crystal	symmetry	case	theory	remark	result
hexagonal Ti2SiC	P63/mmc, no. 194	O interstitial	r2SCAN	sensitive to the k-mesh	binding energy of an extra oxygen atom to the host lattice 2.88 eV
tetragonal TiGaAl2	I4/mmm, no. 139	-	r2SCAN	-	equilibrium crystal shape (ECS) elongation 1.04; flatness of the equilibrium crystal shape 1; Wulff-shape surface energy Σγ_hkl A_hkl/ΣA_hkl 1.634 J/m²; E_f of a 5 nm nanoparticle -0.235 eV/atom; sphericity of the equilibrium crystal shape 0.93
monoclinic In3AsSe3	Cm, no. 8	(5 1 1) slab	r2SCAN+rVV10	-	surface energy γ 0.59 J/m²
orthorhombic Ag3SbTe3	Pnma, no. 62	-	HSE06	-	calculated smallest valence-to-conduction band separation at the same k-point 1.35 eV; calculated Eg (with SOC) 1.20 eV
orthorhombic La16MnO16Se3S8	Fmm2, no. 42	(0 2 1) slab	r2SCAN	perhaps lowered by a distortion	surface energy γ 0.74 J/m²
orthorhombic Ti3Si	Cmcm, no. 63	-	PBEsol	-	volume per atom 15.8 Å3/atom
orthorhombic Ba2LaCu2CoO7	Ima2, no. 46	-	r2SCAN	-	maximum local moment m_max 2.68 Bohr magnetons; spontaneous magnetization 0.01 T; abs(P(EF)) 75 %; energy advantage of parallel spin alignment over the best alternative arrangement -84 meV per magnetic atom
triclinic Bi3InTa4O16	P1, no. 1	-	r2SCAN+rVV10	-	formation energy per atom -2.51 eV/atom